PtZnGa (F-43m) by r²SCAN => volume-normalized absorption cross-section of a small spherical particle in water, averaged over λ = 700–1350 nm 2.2 μm² per μm³, volume-normalized absorption cross-section of a small spherical particle in water, averaged over λ = 400–700 nm 27.8 μm² per μm³
cubic Nb6PdSn (Pm-3, #200), wavelength: 633, thickness: 10 by r²SCAN => volume-normalized absorption cross-section of a small spherical particle in water, averaged over λ = 700–1350 nm 2.8 μm² per μm³, average interband ε2 from 800 to 2500 nm 61.6